At the rev-vdW-DF2//r2SCAN+rVV10 level, the reaction [C3H8N]* + HfCl4 → Cl* + [C3H8N]HfCl3* at a full inhibitor layer of trimethylamine (bound by NMe3 → C3H8N* + ½ H2; 3.2 per nm²) on bare Ru(0001) (1.57 nm² cell) (remark: not checked against measurements) shows a ΔE, separated reactants → adsorbed products of -0.92 eV.
At the r2SCAN+rVV10 level, Ti_2 on H-terminated Si(100)-(2×1), one H per dimer atom (lowest-energy structure found, surface reactions included) (remark: this method missed its lab check; an atom lies within the surface; includes the cost of raising sunken adatoms to the surface; it reacts with the surface, and a lower structure may well be missing) shows a cluster binding energy per atom vs. separated adatoms on the surface (positive = bound) of 0.62 eV.
At the r²SCAN level, an O atom (bonded to 1 In, 1 Ga and 1 Zn; 3.28 Å from the defect) at an O vacancy holding two H (charge +2; as one H on metal and a hydroxyl; the missing O was bonded to 2 Ga and 1 Zn; nearest metals Ga at 1.9 Å, Ga at 2.0 Å, Zn at 2.9 Å, Ga at 3.3 Å and Ga at 3.3 Å) in amorphous InGaZnO_x (In/Ga/Zn molar ratio 1/3/2) (remark: such values missed their lab check; a learned potential made the glass) shows a ¹⁷O quadrupolar coupling constant C_Q of 4.89 MHz and an asymmetry parameter of the nuclear quadrupole interaction of 0.07.
At the scalar-relativistic CCSD(T) level, a neutral Nb atom interacting with a neutral Te atom in vacuum (lowest electronic state found, relative to the separated-atom limit) (remark: not checked against measurements) shows a pair interaction energy at an interatomic distance of 0.35 Å of 8371.0 eV, a pair interaction energy at an interatomic distance of 0.4 Å of 5742.6 eV, a pair interaction energy at an interatomic distance of 0.45 Å of 4118.4 eV, a pair interaction energy at an interatomic distance of 0.5 Å of 3062.4 eV, a pair interaction energy at an interatomic distance of 0.6 Å of 1768.5 eV and a pair interaction energy at an interatomic distance of 0.7 Å of 1031.3 eV.
According to r2SCAN with semicore states, a Zn atom (bonded to 4 O at 1.92 to 2.00 Å) in amorphous Ga-Zn mixed oxide with a molar Ga-to-Zn ratio of 1:5 (melt-quench model no. 2, without defects) (remark: such values missed their lab check; a learned potential made the glass) has a ⁶⁷Zn NMR quadrupolar coupling parameter C_Q of 8.1 MHz.
According to PBEsol, the band of the O-H stretch of OH bonded to two Al (one mode per cell) at the reacting site after the step O-H* + O-MoF5* → (O)2MoF4* + HF (earlier: MoF6 binds at O-H and loses F as HF) on hydroxylated α-Al2O3(0001) surface with 15.3 bridging OH groups per nm² (1.4 nm² supercell) (remark: the product may have lower forms) has a mean bond distance of the stretching bonds of 0.971 Å.
According to LAK on r2SCAN geometries, an O atom (bonded to 2 In and 1 Zn; 2.93 Å from the defect) at an O vacancy (charge 0; the missing O was bonded to 1 In, 1 Ga and 2 Zn; nearest metals In at 1.5 Å, Ga at 1.8 Å, Zn at 2.2 Å, Zn at 2.7 Å and Ga at 3.5 Å) in amorphous InGaZnO4 quenched at 3 K/ps (remark: such values missed their lab check; a learned potential made the glass; includes a lasting rearrangement of the glass) has a ¹⁷O quadrupolar coupling constant C_Q of 4.89 MHz.
At the rev-vdW-DF2 level, Ti(N(CH3)2)3Cp adsorbed on Si-terminated TiSi(210) (axes b < c < a) shows a closest H(ads)–Ti(surf) contact of 2.13 Å, a longest Ti–N bond in the adsorbed species of 1.98 Å, a longest C–N bond in the adsorbed species of 1.46 Å, a longest Ti–C bond in the adsorbed species of 2.43 Å and a max. C-C bond length (adsorbate) of 1.42 Å.
At the HSE06 on r2SCAN geometries level, an In atom (bonded to 5 O; to 6 O without the defect; 1.93 Å from the defect) at an O vacancy (charge +2; the missing O was bonded to 4 In; nearest metals In at 1.9 Å, In at 2.3 Å, In at 2.6 Å, In at 2.8 Å and In at 3.0 Å) in amorphous In2O3 (a-In2O3) (remark: such values missed their lab check, which had only other elements; a learned potential made the glass) shows a ¹¹⁵In quadrupolar coupling constant C_Q of 316 MHz.
At the PBEsol level, the P21/c monoclinic phase of HfO2 with Y dopants on 6.25% of cation sites and Ta co-dopants on 6.25% (coherent with the (001) plane of the polar phase at +2% biaxial strain, in its own most stable orientation, one SQS supercell (Hf28Y2Ta2O64)) (remark: not checked against measurements) shows a computed bandgap energy (counting any defect levels) of 3.57 eV.
At the PBEsol on HSE06 geometries level, an O vacancy with added NH (charge 0; at the interface; nearest its centre are H at 0.5 Å, N at 0.5 Å and Ga at 2.1 Å) in a stack of amorphous Al2O3 film on amorphous InGaZn4O7 (remark: atoms' shifts narrowly missed their lab check; one small model of the interface; includes a wider rearrangement of the stack; atoms move off their sites) shows a defect-induced initial-state Ga 2p core-level shift for one atom 2.1 Å from the defect center of -0.60 eV, a defect-induced initial-state Al 2p core-level shift for one atom 2.1 Å from the defect center of -0.33 eV, a defect-induced initial-state Zn 2p core-level shift for one atom 2.2 Å from the defect center of 0.15 eV, a defect-induced initial-state O 1s core-level shift for one atom 2.5 Å from the defect center of -0.34 eV, a defect-induced initial-state Zn 2p core-level shift for one atom 2.6 Å from the defect center of 0.16 eV and a defect-induced initial-state O 1s core-level shift for one atom 2.8 Å from the defect center of -0.05 eV.
At the HSE06 on r2SCAN geometries level, InP (F-43m) with Si on 3.12% of the In sites (6.1×10²⁰ cm⁻³) (periodic array of neutral dopants, at the undoped r2SCAN+rVV10 lattice, no spin-orbit coupling) (remark: this method missed its lab check; the sampled k-points may miss some valleys) shows an increase in the absorption threshold energy on adding the same number of electrons to the undoped host in jellium of 1.061 eV, an optical mass of the pristine host at the same free-electron density with compensating jellium of 0.266 m₀ and an unscreened free-carrier plasma energy of the undoped crystal with as many electrons and a uniform neutralising background of 1.78 eV.
At the r2SCAN+rVV10 level, the etch step *RhBr2 + *Br → RhBr3(g) (the Rh is an adatom, and takes Br from the terrace) on Rh(111) with 1.0 Br per nm² on its terrace (0.99 nm² cell) (remark: not checked against measurements; r2SCAN+rVV10's magnetism here may be an artefact; the open-shell product is less sure; the product is barely a minimum) shows a ΔE_des of the gaseous product of 5.75 eV.
At the RPBE + Boltzmann transport level, LiIr (space group #187) (remark: the same calculation in r2SCAN missed its lab check) shows a ρa(673 K), phonon-limited of 16.3 μΩ-cm, a ρph along the c axis at 673 K of 3730 μΩ-cm and a direction-averaged phonon-limited resistivity at 673 K of 24.4 μΩ-cm.
According to HSE06 on r2SCAN+rVV10 geometries, m-phase Hf0.5Zr0.5O2 (P21/c) with a titanium content of 6.25% of all cations (coherent with the (111) plane of the polar phase at 0% biaxial strain, in its own most stable orientation, one SQS supercell (Hf15Zr15Ti2O64)) (remark: not checked against measurements; the monoclinic phase is strongly distorted) has a highest occupied level relative to that of the polar Pca2_1 film, aligned at the anions of -0.17 eV and a CBM relative to the polar Pca21 film's CBM, anion-aligned of 0.15 eV.
At the transition-state theory on optB88-vdW//r2SCAN+rVV10 level, the reaction [C4H9S]* + WF6 → F* + [C4H9S]WF5 at a full inhibitor layer of butanethiol (bound by BuSH → C4H9S* + ½ H2; 5.6 per nm²), less one molecule per cell, on bare TiN(100) (1.78 nm² cell, gas at 10 Pa) (remark: not checked against measurements; an unconfirmed saddle; other bonds change too; the reference layer relaxed to a lower form; with estimated vibrations) shows a log10 of the net turnover frequency in s⁻¹ at 250 °C, neglecting competing reactions of -0.5, a log10 of the net turnover frequency in s⁻¹ at 400 °C, neglecting competing reactions of -0.6 and a log10 of the net turnover frequency in s⁻¹ at 550 °C, neglecting competing reactions of -0.6.
According to a collision-limit estimate on CCSD(T)//PBE0-D3(BJ), the gas-phase reaction AsH2(NHtBu) → AsH2 + NHtBu (remark: not checked against measurements) has an upper bound on log10(k∞/s⁻¹) at 200 °C of -8.4, an upper bound on log10(k∞/s⁻¹) at 300 °C of -3.6 and an upper bound on log10(k∞/s⁻¹) at 400 °C of -0.3.
According to binary-encounter-Bethe (BEB) theory on Hartree-Fock orbitals with an ωB97M-V threshold, gaseous IrBr (name: iridium monobromide) (remark: not checked against measurements; Hartree-Fock's electronic state may differ from DFT's) has a total ionization cross section at an incident electron energy of 10 eV of 0.109 Å², a total ionization cross section at an incident electron energy of 12 eV of 0.933 Å², a total ionization cross section at an incident electron energy of 15 eV of 2.64 Å², a total ionization cross section at an incident electron energy of 20 eV of 5.17 Å², a total ionization cross section at an incident electron energy of 30 eV of 8.10 Å² and a total ionization cross section at an incident electron energy of 50 eV of 10.1 Å².
According to CCSD(T)//ωB97X-D3(BJ), the reaction TiCl(NH3)(g) → Ti(NH3)(g) + Cl(g) (remark: not checked against measurements; a ground state's spin is unsure) has a ΔE_diss(0 K) of 4.68 eV.
According to B2GP-PLYP-D3(BJ)//ωB97X-D3(BJ), the gas-phase dissociation Cu(nacnac)(CO) → Cu(CO) + nacnac (nacnac: N,N'-dimethyl-2,4-pentanediiminato) (remark: not checked against measurements; spin-contaminated) has a ΔE_diss(0 K) of 4.95 eV.
According to r2SCAN ΔSCF, an In atom (with a share of the trapped electrons; neighbours O at 2.11, 2.12, 2.14 and 2.31 Å; nearest metal Ga at 2.75 Å; 1.92 Å from the defect) at an O vacancy (charge 0; the missing O was bonded to 3 In and 1 Ga; nearest metals Ga at 1.6 Å, In at 1.9 Å, In at 2.4 Å, In at 2.4 Å and Ga at 3.5 Å) in amorphous InGaZnO_x (In/Ga/Zn molar ratio 2/1/2) (remark: not checked against measurements; a learned potential made the glass) has an In 3d core-level binding energy shift relative to the In average in the defect-free film of -0.05 eV.
According to ωB97M-V//ωB97X-D3(BJ), the gas-phase dissociative electron attachment e⁻ + SeH(NHMe) → Se(NHMe)⁻ + H (remark: not checked against measurements) has a thermochemical reaction threshold ΔE(0 K) of 1.40 eV.
According to HSE06 on r2SCAN geometries, an O atom (bonded to 1 In and 2 Ga; to 1 In and 3 Ga without the defect; 3.64 Å from the defect) at interstitial H (charge -1; as a hydroxyl; nearest metals In at 2.4 Å, In at 2.5 Å, In at 2.6 Å, Ga at 2.8 Å and In at 3.1 Å) in amorphous In-Ga oxide (In:Ga = 2:1) (remark: such values missed their lab check; a learned potential made the glass; the structure isn't a minimum in HSE06; it may ionize in a larger cell; metals trap two of the electrons, and in HSE06 such forms are almost never as stable as charge +1) has a ¹⁷O quadrupolar coupling constant C_Q of -3.17 MHz.
At the rev-vdW-DF2 level, the reaction MoO2Cl2* + H* → MoO2Cl* + HCl* on Mo(111) (remark: this method missed its lab check; probably too high; only an estimate, as no saddle converged; a reactant or product has no intact minimum) shows an activation barrier from reactants adsorbed at infinite separation of 2.64 eV.
At the HSE06+rVV10 on r2SCAN+rVV10 geometries level, Hf adatom on free-standing graphene with a divacancy (remark: not checked against measurements; leaving the opening costs more) shows a ΔE‡ for passage through the sheet, relative to the landing site of 2.11 eV.
According to HSE06, Si on Hf's site next to interstitial N in monoclinic HfO2 (space group P21/c) (charge 0, spin 1/2, about C1 symmetry, nucleus: O with 1 Si at 1.68 Å and 2 Hf at 2.14 to 2.20 Å, 2.68 Å from the atom with the most spin) (remark: this charge is never the stable one) has an atomic p spin population ρp (PAW sphere) of 0.010 electrons.
According to HSE06 ΔSCF, the mean line of the regular Al atoms inside the amorphous Al2O3 in a stack of amorphous Al2O3 layer on the ZnO(11-20) substrate (remark: one small model of the interface) has an Al 2p BE referenced to the ZnO VBM (calibrated to a single experimental peak) of 72.23 eV.
At the PBEsol on rescaled r2SCAN geometries level, a free-standing 1.11 nm thick (111) film of Ir (space group Fm-3m) (5 atomic layers, with 7.8 O atoms/nm² adsorbed in an ordered layer on the top face, 300 K, current along [1-21]) (remark: not checked against measurements) shows a width-normalized ballistic conductance at ΔEF = -0.2 eV of 21.1 G₀/nm, a width-normalized ballistic conductance at ΔEF = -0.1 eV of 21.2 G₀/nm, a width-normalized ballistic conductance at ΔEF = +0.1 eV of 20.5 G₀/nm and a width-normalized ballistic conductance at ΔEF = +0.2 eV of 18.9 G₀/nm.
According to DD-r2SCAN, an O-site vacancy adjacent to F on the O site in HfZrO4 (space group #7) (ordered alloy, ground-state structure in each charge state) (remark: not checked against measurements) has a lowest principal elastic dipole moment at charge +1 and EF = Ev (positive sign: defect expands the lattice) of -5.6 eV, an elastic dipole tensor, middle principal component, q = +1, EF at VBM, positive if the defect expands the lattice of -3.2 eV and a P1 in the +1 charge state for EF = Ev (elastic dipole principal values ordered P1 ≥ P2 ≥ P3, positive for dilatation of the crystal) of 2.6 eV.
According to r2SCAN+rVV10, a freestanding (011)-oriented monoclinic ZrO2 (P21/c) thin film with a thickness of 8 cation layers (1 O replaced by 2 F apiece on each surface per 38 Å² cell) (remark: not checked against measurements) has a surface energy (mean of both faces, relative to the crystal and free HF and H2O at 0 K) of 0.41 J/m2, a relative energy (references: monoclinic P21/c bulk, free HF and free H2O, 0 K) of 122.5 meV per cation, a reaction energy ΔEr of the pristine film with HF, releasing H2O, per O replaced by 2 F (negative if favourable) of -3.285 eV, an absolute value of the vacuum-level discontinuity across the film of 0.00 eV and an ionisation energy change ΔIE from the bare film (bulk band-edge reference, two-face average) of 1.93 eV.
According to PBE0-D3(BJ)/SMD//B3LYP-D4 with no outer waters and a literature proton hydration energy, the formation of [Co(OH)3(H2O)]⁻ from [Co(OH)2(H2O)4] in aqueous solution with release of 2 H2O and one H⁺ (remark: the same calculation in ωB97M-V/SMD missed its lab check; the method's mean absolute error on like measurements is 4.1 log units) has a pK_a at 25 °C of 8.6.
According to ωB97M-V//ωB97X-D3(BJ), the gas-phase dissociation CrO2H(OiPr)⁻ → CrO2H + OiPr⁻ (remark: not checked against measurements; the double hybrid and the other functionals disagree) has an energy of dissociation at 0 K of 4.59 eV.